Simulation summary

The removal of one surface atom as GeO(g) on 4.4 O per nm² adsorbed on fully H-capped Ge(110) (one H on every topmost Ge) (1.36 nm² cell) was studied in r²SCAN+rVV10 (remark: not checked against measurements; an upper bound), where its energy of removal at the most favourable site found, using surface ligands where any are needed equals 3.95 eV.
Within PBEsol on HSE06 geometries, the (Sn_Ge + V_Si) complex in zinc-blende SiGe (an ordered alloy, charge -1, spin 1/2, about Cs symmetry, nucleus: Ge with 3 Si at 2.39 to 2.45 Å and 1 Sn at 3.02 Å, with the most spin, mean of 2 alike) (remark: sensitive to the k-mesh) is found to have a Voronoi spin population of the atom of 0.117 electrons.
Within harmonic transition-state theory on rev-vdW-DF2, RuCl2(CO)3(a) → RuCl(CO)3(a) + Cl(a) on the Ru(0001) facet (remark: this method missed its lab check on barriers; a ligand is bound by another atom than usual; it probably has a faster way to split; further bonds break past the saddle) is found to have a log10 of the reverse rate constant in s⁻¹ at 300 °C, per site at unit coverages of 5.7.
The (Mg_Hf + Ta_Hf) complex in monoclinic hafnia (charge -1) was studied in r2SCAN meta-GGA, where its Bader charge of one O atom 1.2 Å from the defect center equals -1.27 e, its Bader charge of one O atom 1.3 Å from the defect center equals -1.24 e, its Bader charge of one O atom 2.4 Å from the defect center equals -1.25 e, its Bader charge of one O atom 2.5 Å from the defect center equals -1.32 e, its 2-atom average of the O net atomic charge (Bader) at 2.7 Å from the defect center equals -1.35 e and its 2-atom average of the O net atomic charge (Bader) at 3.1 Å from the defect center equals -1.36 e.
Within r²SCAN+rVV10, a neutral In atom on Ga's site in clean GaSb (110) (1.58 nm² cell) is found to have an average distance from the indium atom in the uppermost atomic layer to the host atoms bonded to it of 2.78 Å, a mean In–host bond length d_avg at a site in the second atomic layer of 2.82 Å, an avg. In-host bond length (In in atomic layer 3) of 2.78 Å, a fourth-layer mean In–host bond length of 2.78 Å and a mean In-host bond distance (In in the 6th atomic layer) of 2.78 Å.
Within HSE06 on r²SCAN geometries, a Ga atom (bonded to 4 O at 1.82 to 1.92 Å) in amorphous In-Ga-O with In:Ga = 1:5 (defect-free, quenched sample 4) (remark: such values missed their lab check; a learned potential made the glass) is found to have a ⁷¹Ga NMR quadrupolar coupling parameter C_Q of 25.5 MHz.
Within r2SCAN meta-GGA, Ag impurity at the Σ9 (114)[1-10] symmetric tilt grain boundary in face-centered cubic Rh (one solute atom per 1.23 nm²) (remark: not checked against measurements; the host has moments that may be an artifact; the fracture surfaces are metastable) is found to have a surface segregation energy from a substitutional site in bulk Rh, solute at its most stable site on either fracture surface (negative if bound) of -1.55 eV.
A surface O atom (bonded to H and Si, and to Fe of the adsorbate; donating an H bond to O; 0.3 Å below the adsorbate-free surface's top heavy atom) beside the adsorbed product of the step Fe(CO)5 → Fe(CO)4* + CO on α-cristobalite SiO2 (101) with silanol number α_OH = 4.9 nm⁻² (single silanols) (coverage 0.61 per nm²) was studied in r²SCAN ΔSCF on r²SCAN+rVV10 geometries (remark: its lab check passed, but had no case like this; the product may have lower forms; less sure, as electrons probably drifted into a level that the hole pulls down), where its BE(O 1s) relative to E_vac of the surface prior to adsorption (single-line experimental calibration) equals 539.04 eV, its O 1s binding energy shift relative to the substrate peak equals 1.07 eV and its final-state term of ΔE_B(O 1s) relative to the substrate peak equals 0.04 eV.
The etch step (*Cl)(*PCl)GaCl2 → the surface without it + GaCl3(g) (GaCl3 leaving; once the site has reacted with 3 Cl2) on GaP (110) surface, no adsorbates (1.25 nm² cell) was studied in rev-vdW-DF2//r²SCAN+rVV10 (remark: not checked against measurements), where its energy change of reaction through to fully separated products equals 1.03 eV.
Within r²SCAN+rVV10, monoclinic (P21/c) HfO2 with Ag on 6.25% of the cation sites and compensating vacancies on 4.69% of the O sites (stress-free, one quasi-random Hf30Ag2O61 cell) is found to have an average clamped static dielectric constant of 16.7, a smallest principal value of ε_r^S (static) of 14.3, an intermediate principal static dielectric constant (strain-clamped) of 17.5 and a highest principal static relative permittivity at constant strain of 18.2.
the breaking of the silicon-silicon bond in Si(SiH3)(OH)2-SiH3 (a molecular model of silicon) by the OH⁻ ion in water (no further explicit waters, etchant at 1 mol/L, associative path) was studied in ωB97M-V/C-PCM//B3LYP-D4 (remark: this method missed its lab check; the change with temperature is unreliable; with so few waters the barrier may be far off), where its lg(k/s⁻¹) per bond from Eyring theory at 80 °C and c(etchant) = 1 mol/L equals 5.6.
Within binary-encounter-Bethe (BEB) theory on Hartree-Fock orbitals with an ωB97M-V threshold, gaseous Zn(OSiMe3)2 (name: bis(trimethylsiloxo)zinc) (remark: this method missed its lab check) is found to have a maximum total electron-impact ionization cross section of 27.9 Å².